1. (0001) face of wurtzite-structure ZnO after hydroxylation, carrying 5.6 OH bridges per nm², surface O atom (bonded to 3 Zn, and to Ga of the adsorbate; level with the adsorbate-free surface's top heavy atom) beside the adsorbed product of the step O-H* + GaMe3 → O-GaMe2* + CH4, surface concentration Γ = 0.92 nm⁻²: r2SCAN ΔSCF on r2SCAN+rVV10 geometries (remark: its lab check passed, but had no case like this; the slab has an unscreened polarization field; the product may have lower forms) final-state (screening) part of the O 1s shift (relative to the substrate's own line) 0.03 eV